{"compound": "Ca-Pd-Bi compound Ca2Pd2Bi", "space_group": "C2/c", "system": "(010)-oriented surface, 5.6 Å thick film", "method": "vdW-DF", "remark": "doubtful: it includes the strain energy of another functional's geometry", "surface energy [J/m²]": 0.76}
{"compound": "Ir-Pd-Cu-Ga compound IrPdCuGa", "space_group": "F-43m", "system": "(110)-oriented surface, 4.2 Å thick film", "method": "GGA-PBEsol", "surface energy [J/m²]": 1.84}
{"compound": "SnGeO4", "space_group": "Pmmm", "system": "(001) surface, 9.8 Å film", "method": "r²SCAN", "surface energy [J/m²]": 1.25}
{"compound": "β-FeB", "space_group": "Pnma", "system": "(001) surface, 4.0 Å film", "method": "DFT-LDA", "remark": "doubtful: it includes the strain energy of another functional's geometry", "surface energy [J/m²]": 3.79}
{"compound": "barium palladium boride BaPd4B", "space_group": "Pnma", "system": "(001)-oriented surface, 17.9 Å thick film", "method": "r²SCAN", "surface energy [J/m²]": 0.98}
{"compound": "zirconium cobalt carbide ZrCoC", "space_group": "P-62m", "system": "(10-10)-oriented surface, 15.4 Å thick film", "method": "HSE", "remark": "doubtful: it includes the strain energy of another functional's geometry", "surface energy [J/m²]": 2.27}
{"compound": "Mo-Ru compound Mo8Ru", "space_group": "I4/mmm", "system": "(110)-oriented surface, 19.8 Å thick film", "method": "r²SCAN", "surface energy [J/m²]": 3.07}
{"compound": "ordered Ga0.2Al0.8P0.2As0.8 (010) surface", "space_group": "Cm", "system": "8.0 Å thick film", "method": "GAM", "surface energy [J/m²]": 0.64}
{"compound": "Co-Ni compound Co4Ni5", "space_group": "I4/mmm", "system": "(100)-oriented surface, 7.4 Å thick film", "method": "SOGGA", "remark": "doubtful: it includes the strain energy of another functional's geometry", "surface energy [J/m²]": 2.93}
{"compound": "ordered Zr0.5Ti0.5O2 (100) surface", "space_group": "P-421m", "system": "9.4 Å thick film", "method": "rigid-ion Morse (force field)", "surface energy [J/m²]": 2.12}
{"compound": "PbHf2C MAX phase (11-20) surface", "system": "6.7 Å thick film", "method": "MACE-MPA-0 (machine-learned potential)", "surface energy [J/m²]": 1.73}
{"compound": "Ir-Rh-Zn-Ga compound IrRhZnGa", "space_group": "F-43m", "system": "(110)-oriented surface, 8.5 Å thick film", "method": "GGA-PBEsol", "surface energy [J/m²]": 2.04}
{"compound": "Pt-Ni-Cu compound PtNi2Cu3", "space_group": "Cm", "system": "(010)-oriented surface, 7.8 Å thick film", "method": "GGA-PBEsol", "surface energy [J/m²]": 2.24}
{"compound": "hafnium zirconium iridium nitride Hf2ZrIrN", "space_group": "Cmcm", "system": "(110)-oriented surface, 6.2 Å thick film", "method": "PET-OMat-S (machine-learned potential)", "surface energy [J/m²]": 1.81}
{"compound": "BaMn2Bi2", "space_group": "I4/mmm", "system": "(100) surface, 4.5 Å film", "method": "HSE12", "remark": "not the ground state; doubtful: it includes the strain energy of another functional's geometry", "surface energy [J/m²]": 0.62}
{"compound": "W-Pt compound WPt3", "space_group": "Pmmn", "system": "(100)-oriented surface, 4.5 Å thick film", "method": "GGA-PBEsol", "surface energy [J/m²]": 2.11}